{"formula": "2H-SiC", "sg": "P63mc", "case": "+2.4% biaxial strain in the (10-10) plane, other dimensions held", "measured": "unstrained SiC (α, hexagonal, P63mc): hole mass = 1 m_e", "xc": "AM05", "m_h* (harmonic average over directions) [m0]": 0.657, "strain energy [meV/atom]": 20.66, "half-trace of the in-plane stress tensor (compression negative) [GPa]": 12.51}
{"formula": "YLuTa2O8", "sg": "C2", "case": "under uniaxial strain of +2% in the [010] direction", "xc": "GGA-PBEsol", "m_h* (harmonic average over directions) [m0]": 1.841, "strain energy [meV/atom]": 2.713, "uniaxial stress (+ tensile, − compressive) [GPa]": 3.890}